{"formula": "HO2⁻-induced Ta–O scission in TaO(OH)2-OTaO(OH)2 (a cluster mimicking Ta2O5) in aqueous medium via a pathway that preserves the reagent's O–O bond", "case": "3 additional explicit water molecules, 1 M etchant, alternative to the lowest pathway found, incoming group binds to the metal first", "xc": "PBE0-D3(BJ)/SMD//B3LYP-D4", "remark": "this method missed its lab check; rough, as a constrained structure stands in for a saddle; the metal has fewer neighbors than in many solids, so may react far more easily than its film; the metal may hold too few waters; ωB97M-V's barriers on metals are below measured ones; forms with a further bridge, which can be much lower, were left out", "Gibbs free energy of activation ΔG‡ at 25 °C for the greatest climb from the reactants or any previously reached minimum [kJ mol⁻¹]": 64.4}
{"formula": "the aqueous cleavage of the Si-Si bond of Si(OH)-Si across the dimer of a nine-atom cage cut from Si(100) and capped with H (a cluster model of silicon) by F⁻", "case": "3 further explicit waters, etchant at 1 mol/L, associative path", "xc": "PBE0-D3(BJ)/SMD//B3LYP-D4", "remark": "this method missed its lab check", "Gibbs free energy of activation ΔG‡ at 25 °C for the greatest climb from the reactants or any previously reached minimum [kJ mol⁻¹]": 76.8, "decadic logarithm of the Eyring–Polanyi rate per bond in s⁻¹ at 25 °C with etchant at 1 mol dm⁻³": -0.7}
{"formula": "OH⁻ attack with Si–N bond breaking at the SiF2-NH site of a SiF2NH(SiH2NH)2 ring cluster representing silicon nitride in aqueous medium", "case": "3 extra explicit H2O, [etchant] = 1 M, associative alternative to the lowest pathway found", "xc": "ωB97M-V/SMD//B3LYP-D4", "remark": "this method missed its lab check; ωB97M-V's Si-N barriers are far below those from measured etch rates", "Gibbs free energy of activation ΔG‡ at 25 °C for the greatest climb from the reactants or any previously reached minimum [kJ mol⁻¹]": 53.5}
{"formula": "HO2⁻-induced Si–O scission in Si(OH)F2-OSiH3 (a cluster mimicking SiO2) in aqueous medium via a pathway that preserves the reagent's O–O bond", "case": "3 extra explicit H2O, [etchant] = 1 M, associative alternative to the lowest pathway found", "xc": "LC-ωPBE-D3(BJ)/SMD//B3LYP-D4", "remark": "this method missed its lab check", "Gibbs free energy of activation ΔG‡ at 25 °C for the greatest climb from the reactants or any previously reached minimum [kJ mol⁻¹]": 86.5}
{"formula": "aqueous cleavage of the Si-O bond of C6H18O3Si3 (SMILES C[Si]1(C)O[Si](C)(C)[O:2][Si:1](C)(C)O1, between its mapped atoms) by acid hydrolysis with H3O⁺", "case": "3 extra explicit H2O, [etchant] = 1 M, associative alternative to the lowest pathway found", "xc": "LC-ωPBE-D3(BJ)/SMD//B3LYP-D4", "remark": "this method missed its lab check; probably too high, as the hydronium must stay beside the bond", "Gibbs free energy of activation ΔG‡ at 25 °C for the greatest climb from the reactants or any previously reached minimum [kJ mol⁻¹]": 96.0}
{"formula": "wet-etch step in which aqueous OH⁻ breaks the Ge-H bond of SiGe (modeled as the cluster Ge(SiH3)2(OH)-H)", "case": "extra explicit waters: 3, etchant: 1 M, mechanism: associative", "xc": "ωB97M-V/C-PCM//B3LYP-D4", "remark": "this method missed its lab check; rough, as its top isn't a saddle; ωB97M-V's barriers for Ge and SiGe are far above those from measured etch rates", "Gibbs free energy of activation ΔG‡ at 25 °C for the greatest climb from the reactants or any previously reached minimum [kJ mol⁻¹]": 90.2, "decadic logarithm of the Eyring–Polanyi rate per bond in s⁻¹ at 25 °C with etchant at 1 mol dm⁻³": -3.0}
{"formula": "wet-etch step in which aqueous H2F3⁻ breaks the Si-O bond of the SiO2 cluster model Si(OH)3-OSiH3", "case": "3 extra explicit H2O, [etchant] = 1 M, associative alternative to the lowest pathway found", "xc": "ωB97M-V/C-PCM//B3LYP-D4", "remark": "this method missed its lab check", "Gibbs free energy of activation ΔG‡ at 25 °C for the greatest climb from the reactants or any previously reached minimum [kJ mol⁻¹]": 59.5}
{"formula": "SiH(OH)2-NHSiH3 + HF reaction in water (Si–N bond breaking, silicon nitride cluster model)", "case": "extra explicit waters: 3, etchant: 1 M, mechanism: associative", "xc": "r2SCAN-D4/SMD//B3LYP-D4", "remark": "this method missed its lab check; ωB97M-V's Si-N barriers are far below those from measured etch rates", "Gibbs free energy of activation ΔG‡ at 25 °C for the greatest climb from the reactants or any previously reached minimum [kJ mol⁻¹]": 44.6, "decadic logarithm of the Eyring–Polanyi rate per bond in s⁻¹ at 25 °C with etchant at 1 mol dm⁻³": 5.0}
{"formula": "aqueous cleavage of the Ti-N bond of Ti(NH2)3-NHTi(NH2)3 (a cluster model of a nitrogen-rich nitride of Ti) by F⁻", "case": "3 additional explicit waters, etchant concentration 1 mol/L, via initial coordination of the entering group to the metal", "xc": "LC-ωPBE-D3(BJ)/SMD//B3LYP-D4", "remark": "this method missed its lab check; rough, as its top isn't a saddle; the metal has fewer neighbors than in many solids, so may react far more easily than its film; the metal may hold too few waters; ωB97M-V's barriers on metals are below measured ones; forms with a further bridge, which can be much lower, were left out", "Gibbs free energy of activation ΔG‡ at 25 °C for the greatest climb from the reactants or any previously reached minimum [kJ mol⁻¹]": 39.2, "decadic logarithm of the Eyring–Polanyi rate per bond in s⁻¹ at 25 °C with etchant at 1 mol dm⁻³": 5.9}
{"formula": "Zr-O bond breaking by F⁻(aq) in ZrO2 modeled as a Zr(OH)2F-OZr(OH)3 cluster", "case": "3 additional explicit waters, etchant concentration 1 mol/L, via initial coordination of the entering group to the metal", "xc": "ωB97M-V/C-PCM//B3LYP-D4", "remark": "this method missed its lab check; the metal has fewer neighbors than in many solids, so may react far more easily than its film; the metal may hold too few waters; ωB97M-V's barriers on metals are below measured ones; forms with a further bridge, which can be much lower, were left out", "Gibbs free energy of activation ΔG‡ at 25 °C for the greatest climb from the reactants or any previously reached minimum [kJ mol⁻¹]": 68.3, "decadic logarithm of the Eyring–Polanyi rate per bond in s⁻¹ at 25 °C with etchant at 1 mol dm⁻³": 0.8}
{"formula": "hydrolysis of the Si–N bond in the SiBN cluster model Si(OH)3-NHBH2 by H2O in aqueous solution", "case": "pure water, 3 explicit water molecules added, via the associative pathway", "xc": "DLPNO-CCSD(T)/CBS//B3LYP-D4 plus ωB97M-V/SMD solvation", "remark": "this method missed its lab check; ωB97M-V's Si-N barriers are far below those from measured etch rates", "Gibbs free energy of activation ΔG‡ at 25 °C for the greatest climb from the reactants or any previously reached minimum [kJ mol⁻¹]": 118.5, "lg(k/s⁻¹) per bond from Eyring theory in pure H2O at 25 °C": -8.0}
{"formula": "the aqueous cleavage of the Si-N bond of Si(NH2)3-NHSiH3 (a cluster model of silicon nitride) by water (helped by H3PO4)", "case": "3 further explicit waters, etchant at 1 mol/L, a second alternative to the lowest path found, associative path", "xc": "PBE0-D3(BJ)/SMD//B3LYP-D4", "remark": "this method missed its lab check; ωB97M-V's Si-N barriers are far below those from measured etch rates", "Gibbs free energy of activation ΔG‡ at 25 °C for the greatest climb from the reactants or any previously reached minimum [kJ mol⁻¹]": 73.9}
{"formula": "aqueous cleavage of the Si-Si bond of SiH-Si at a corner of a ten-atom cage cut from silicon and capped with H, as on a (111) face (a cluster model of silicon) by F⁻", "case": "extra explicit waters: 3, etchant: 1 M, mechanism: associative", "xc": "r2SCAN-D4/SMD//B3LYP-D4", "remark": "this method missed its lab check", "Gibbs free energy of activation ΔG‡ at 25 °C for the greatest climb from the reactants or any previously reached minimum [kJ mol⁻¹]": 110.3, "decadic logarithm of the Eyring–Polanyi rate per bond in s⁻¹ at 25 °C with etchant at 1 mol dm⁻³": -6.5}
{"formula": "Sc-N bond breaking by F⁻(aq) in ScN modeled as a Sc(OH)2(H2O)-NHSc(OH)2(H2O) cluster", "case": "3 additional explicit waters, etchant concentration 1 mol/L, via initial coordination of the entering group to the metal", "xc": "ωB97M-V/SMD//B3LYP-D4", "remark": "this method missed its lab check; the metal has fewer neighbors than in many solids, so may react far more easily than its film; the metal may hold too few waters; ωB97M-V's barriers on metals are below measured ones; forms with a further bridge, which can be much lower, were left out", "Gibbs free energy of activation ΔG‡ at 25 °C for the greatest climb from the reactants or any previously reached minimum [kJ mol⁻¹]": 47.1, "decadic logarithm of the Eyring–Polanyi rate per bond in s⁻¹ at 25 °C with etchant at 1 mol dm⁻³": 4.5}
{"formula": "Zr(OH)3-OZr(OH)3 + NH2OH(aq) (Zr–O cleavage, attack via the etchant's O, ZrO2 cluster model)", "case": "direct mechanism with no adduct intermediate, 3 additional explicit waters, etchant concentration 1 mol/L", "xc": "ωB97M-V/C-PCM//B3LYP-D4", "remark": "this method missed its lab check; the metal has fewer neighbors than in many solids, so may react far more easily than its film; the metal may hold too few waters; ωB97M-V's barriers on metals are below measured ones; forms with a further bridge, which can be much lower, were left out", "Gibbs free energy of activation ΔG‡ at 25 °C for the greatest climb from the reactants or any previously reached minimum [kJ mol⁻¹]": 68.5, "decadic logarithm of the Eyring–Polanyi rate per bond in s⁻¹ at 25 °C with etchant at 1 mol dm⁻³": 0.8}
{"formula": "aqueous oxidation of the Si-Si bond of SiH-Si under the dimer of a nine-atom cage cut from Si(100) and capped with H (a cluster model of silicon) by peracetic acid", "case": "+3 explicit H2O, 1 M etchant, 1-step oxidation", "xc": "LC-ωPBE-D3(BJ)/SMD//B3LYP-D4", "remark": "this method missed its lab check", "Gibbs free energy of activation ΔG‡ at 25 °C for the greatest climb from the reactants or any previously reached minimum [kJ mol⁻¹]": 131.5, "decadic logarithm of the Eyring–Polanyi rate per bond in s⁻¹ at 25 °C with etchant at 1 mol dm⁻³": -10.3}
{"formula": "Ge–N hydrolysis step in wet etching of surface-oxidized germanium nitride by pure water (Ge(OH)3-NHGe(OH)3 cluster)", "case": "alternative associative route rather than the lowest found, in neat water with 3 additional explicit waters", "xc": "PBE0-D3(BJ)/SMD//B3LYP-D4", "remark": "this method missed its lab check", "Gibbs free energy of activation ΔG‡ at 25 °C for the greatest climb from the reactants or any previously reached minimum [kJ mol⁻¹]": 49.3}
{"formula": "aqueous oxidation of the Si-Si bond of SiH3-SiH3 (a cluster model of silicon) by H2O2 with F⁻", "case": "nonconcerted oxidation, 3 additional explicit H₂O, 1 M preformed etchant complex", "xc": "PBE0-D3(BJ)/SMD//B3LYP-D4", "remark": "this method missed its lab check", "Gibbs free energy of activation ΔG‡ at 25 °C for the greatest climb from the reactants or any previously reached minimum [kJ mol⁻¹]": 90.2, "base-10 logarithm of the per-bond Eyring rate in s⁻¹ at 25 °C and a pre-associated etchant concentration of 1 mol L⁻¹": -3.0}
{"formula": "Si-O bond-breaking step in wet etching of low-k SiCOH (modeled by the Si(OSiH3)2(CH3)-OSiH3 cluster) by H2SO4 in water", "case": "extra explicit H2O: 3, etchant: 1 mol/L, preassociated, mechanism: associative", "xc": "ωB97M-V/C-PCM//B3LYP-D4", "remark": "this method missed its lab check", "Gibbs free energy of activation ΔG‡ at 25 °C for the greatest climb from the reactants or any previously reached minimum [kJ mol⁻¹]": 80.1, "base-10 logarithm of the per-bond Eyring rate in s⁻¹ at 25 °C and a pre-associated etchant concentration of 1 mol L⁻¹": -1.2}
{"formula": "reaction of HCl with GeH2(SiH3)–OH (model compound for SiGe) that cleaves the Ge–O linkage in aqueous solution", "case": "extra explicit H2O: 3, etchant: 1 mol/L, preassociated, mechanism: associative", "xc": "DLPNO-CCSD(T)/CBS//B3LYP-D4 plus ωB97M-V/SMD solvation", "remark": "this method missed its lab check", "Gibbs free energy of activation ΔG‡ at 25 °C for the greatest climb from the reactants or any previously reached minimum [kJ mol⁻¹]": 30.7, "base-10 logarithm of the per-bond Eyring rate in s⁻¹ at 25 °C and a pre-associated etchant concentration of 1 mol L⁻¹": 7.4}
{"formula": "hydrolysis of the Si-Si bond in Si(SiH3)2F-SiH3 (a cluster model of silicon) in aqueous solution", "case": "alternative associative route rather than the lowest found, in neat water with 3 additional explicit waters", "xc": "PBE0-D3(BJ)/SMD//B3LYP-D4", "remark": "this method missed its lab check", "Gibbs free energy of activation ΔG‡ at 25 °C for the greatest climb from the reactants or any previously reached minimum [kJ mol⁻¹]": 105.9}
{"formula": "reaction of HCl with SiF3–OSiH3 (model compound for SiO2) that cleaves the Si–O linkage in aqueous solution", "case": "extra explicit H2O: 3, etchant: 1 mol/L, preassociated, mechanism: associative", "xc": "ωB97M-V/C-PCM//B3LYP-D4", "remark": "this method missed its lab check", "Gibbs free energy of activation ΔG‡ at 25 °C for the greatest climb from the reactants or any previously reached minimum [kJ mol⁻¹]": 87.7, "base-10 logarithm of the per-bond Eyring rate in s⁻¹ at 25 °C and a pre-associated etchant concentration of 1 mol L⁻¹": -2.6}
{"formula": "reaction of HF with Sn(OH)3–OSn(OH)3 (model compound for SnO2) that cleaves the Sn–O linkage in aqueous solution", "case": "4 additional explicit waters, etchant concentration 1 mol/L, via initial coordination of the entering group to the metal", "xc": "r2SCAN-D4/SMD//B3LYP-D4", "remark": "this method missed its lab check; the metal has fewer neighbors than in many solids, so may react far more easily than its film; the metal may hold too few waters; ωB97M-V's barriers on metals are below measured ones; forms with a further bridge, which can be much lower, were left out", "Gibbs free energy of activation ΔG‡ at 25 °C for the greatest climb from the reactants or any previously reached minimum [kJ mol⁻¹]": 57.7, "decadic logarithm of the Eyring–Polanyi rate per bond in s⁻¹ at 25 °C with etchant at 1 mol dm⁻³": 2.7}
{"formula": "Si-Sn bond breaking by F⁻(aq) in SiGeSn modeled as a SiH3-SnH3 cluster", "case": "extra explicit waters: 3, etchant: 1 M, mechanism: associative", "xc": "ωB97M-V/C-PCM//B3LYP-D4", "remark": "this method missed its lab check", "Gibbs free energy of activation ΔG‡ at 25 °C for the greatest climb from the reactants or any previously reached minimum [kJ mol⁻¹]": 49.3, "decadic logarithm of the Eyring–Polanyi rate per bond in s⁻¹ at 25 °C with etchant at 1 mol dm⁻³": 4.2}